Task: estimate the a mean-field microkinetic model on RPBE//rev-vdW-DF2 (worse than guessing on published processes) result for the Ti(N(CH3)2)4/purge/SiH3Cl/purge sequence for thermal TiSi2 ALD on C54-TiSi2(111) with Si termination (doses: 10 Pa for 2 s then 100 Pa for 10 s, with 5 s purges) (remark: this model missed its lab check; growth from the precursor alone may be false; the model has no sink for the precursor's carbon, so any that stays limits growth; saturation is unsure, as dense layers rebuild the surface; no growth of TiSi2; that may be false, as this functional puts deposition too far uphill).
Answer: net growth per cycle (GPC) of Si at 100 °C 0.00 atoms/nm², net growth per cycle (GPC) of Ti at 100 °C 0.00 atoms/nm², net growth per cycle (GPC) of Si at 200 °C 0.00 atoms/nm², net growth per cycle (GPC) of Ti at 200 °C 0.00 atoms/nm², net growth per cycle (GPC) of Si at 300 °C 0.00 atoms/nm² and net growth per cycle (GPC) of Ti at 300 °C 0.00 atoms/nm²

Task: estimate the a mean-field microkinetic model on r2SCAN+rVV10//rev-vdW-DF2 (worse than guessing on published processes) result for WSi2 thermal ALD with alternating WO2Cl2 and SiH2I2 pulses, WO2Cl2 first, on Si-terminated tetragonal WSi2(112) (doses: 10 Pa for 2 s then 100 Pa for 10 s, with 5 s purges) (remark: this model missed its lab check; some by-products' volatility is assumed; saturation is unsure, as dense layers rebuild the surface; no growth of WSi2, with solid SiO2 favoured; that may be false, as this functional puts deposition too far uphill).
Answer: net growth per cycle (GPC) of Si at 100 °C 0.00 atoms/nm² and net growth per cycle (GPC) of W at 100 °C 0.00 atoms/nm²